{"compound": "Y₂OsNiGe₄", "space_group": "Amm2", "method": "SevenNet-0 (machine-learned potential)", "remark": "doubtful: it relaxed to a cell whose proportions differ from the given one's by over 8%", "volume [Å³/atom]": 18.8}